Calculated properties

According to PBE+D3, a nanosheet of Ga2TeSe (No. 8) (1 ML) (remark: doubtful: it includes the strain energy of another functional's geometry) has an energy of formation of -0.33 eV per atom.

At the PW91 level, the InBNP (11-20) surface (No. 156) (8.4 Å thick layer) (remark: doubtful: it includes the strain energy of another functional's geometry) shows a surface energy of 0.67 J/m².

At the PBE0@PBE level, a sheet of 3R-WS2 (R3m) (2 layers) (remark: doubtful) shows an electron affinity of 3.22 eV.

When Ta2Si (I4/mcm) is measured, a = 6.1 Å (tetragonal). According to DFT-PBE, Ta2Si (I4/mcm) has a lattice constant a of 6.193 Å and a lattice constant c of 5.083 Å.

According to B3LYP, a neutral oxygen vacancy (4-fold site) in Rb2SnO2 (No. 19) (40-site supercell) has a calculated widest gap near the Fermi level of 2.286 eV and a calculated gap between filled and empty levels of 2.286 eV.

At the rVV10 level, the (100) surface of Cu2Sb-type MnAlGe (P4/nmm) (3.8 Å film) (remark: doubtful: it includes the strain energy of another functional's geometry) shows a surface energy of 1.45 J/m².

At the DFT-PBE level, the In2AlP2As (11-20) surface (No. 156) (6.2 Å thick layer) shows a mean distance to the nearest neighbour of 2.473 Å, a distance between the film's outermost nuclei of 4.688 Å and a shortest distance between two atoms of 2.330 Å.

According to DFT-r2SCAN, the ScH2Cl (11-20) surface (No. 191) (7.1 Å thick layer) has an electron affinity of 4.12 eV.

According to MACE-MPA-0 (machine-learned potential), BaSrNbTiO6 (No. 129) has an elastic constant C44 of 80.32 GPa and a highest zone-centre vibration of the computed cell of 704.6 cm⁻¹.

According to DFT-PBEsol, BaSrBi3Sb3 (No. 115) has a density of states within about 0.4 eV of the Fermi level of 0.571 states/eV per atom.

According to AM05, Ga4AlAs5 (No. 8) (remark: doubtful: it includes the strain energy of another functional's geometry) has an energy of formation of -0.35 eV per atom.

In experiments on SnO (P4/nmm), the smallest direct gap is 2.27 eV. According to r2SCAN+rVV10, SnO (No. 62) has a calculated smallest direct gap of 2.382 eV.

According to DFT-r2SCAN, the FeCo2 (11-20) surface (No. 187) (3.7 Å thick layer) (remark: doubtful: it includes the strain energy of another functional's geometry) has a surface energy of 2.17 J/m².

At the DFT (LDA) level, TiNiCd (No. 189) shows a density of states within about 0.4 eV of the Fermi level of 0.948 states/eV per atom.

At the HSE06@PBE level, the half-Heusler LiMgAs (110) surface (8.8 Å thick layer) shows an ionization potential of 4.94 eV.

Experiment gives bulk SnS2 (CdI2 type (C6), P-3m1) a smallest direct gap of 2.88 eV (direct transition, optical absorption). According to DFT-PBEsol, the SnS2 (001) surface (No. 227) (10.4 Å thick layer) has a calculated smallest direct gap of 0.865 eV.

According to DFT-PBE, a neutral nitrogen vacancy in YInN2 (No. 166) (supercell size: 28 atoms, reference: pure elements) (remark: doubtful: it includes the strain energy of another functional's geometry) has a defect formation energy of 3.17 eV.

According to DFT-r2SCAN, the BaCu2PAs (100) surface (No. 107) (8.2 Å thick layer) (remark: doubtful) has a density of states within about 0.2 eV of the Fermi level of 0.434 states/eV per atom.

According to PET-OMAD-S (machine-learned potential), TiNbCN (I-4m2) has a transverse speed of sound in a polycrystal of 4.967 km/s and an elastic Debye temperature of 754.8 K.

At the PBE0 level, the Zn5S2Te3 (11-20) surface (No. 160) (8.2 Å thick layer) shows an electron affinity of 2.81 eV.

According to MACE-MPA-0+D3(BJ) (machine-learned potential), neutral hydrogen in an interstitial position in MgGeN2 (No. 166) (supercell size: 28 atoms, reference: pure elements) has a defect formation energy of 1.31 eV.

According to DFT-PBE, neutral hydrogen in an interstitial position in β-Ge3N4 (No. 176) (supercell of 28 atoms, under nitrogen-rich conditions) has a defect formation energy of 1.50 eV.

At the DFT-HSE06 level, the beta-Sn3N4 (0001) surface (8.6 Å thick layer) shows an electron affinity of 5.42 eV.

According to Stillinger-Weber (force field), Hg4Zn4Se3STe4 (Pm) has a volume of 27.1 Å³ per atom.